| crystal | symmetry | functional | mean atomic volume [A^3/atom] |
|---|---|---|---|
| S6ScTi3 | P1 | DFT (PBE) | 18.6 |